pristine α-Al₂O₃(0001), surface Al atom (bonded to 5 O; 1.5 Å below the adsorbate-free surface's top heavy atom) beside reacted BCl3 (split into BCl2 (on Al and O) and Cl (on Al)), coverage 0.73 per nm² by PBEsol ΔSCF on r2SCAN+rVV10 geometries (remark: its lab check passed, but had no case like this; other products may be lower) -> EB(Al 2p3/2) − EB(substrate Al 2p3/2) 0.31 eV